Calculated properties

Task: estimate the LDA result for the HfMoN2 (11-20) surface [P-6m2] (8.9 Å film) (remark: doubtful: it includes the strain energy of another functional's geometry).
Answer: surface formation energy 2.7 J/m^2

Task: estimate the GGA-PBEsol result for a sheet of Ge8S2Te5Se (remark: doubtful).
Answer: conduction band minimum below the vacuum level 3.5 eV